Calculated properties

Au2Ba2OSr2 (I4/mmm, No. 139)
functional: revTPSS
remark: doubtful: it includes the strain energy of another functional's geometry
mixing enthalpy with respect to I4/mmm Ba4Au2O and I4/mmm Sr4Au2O: 65.51 meV/atom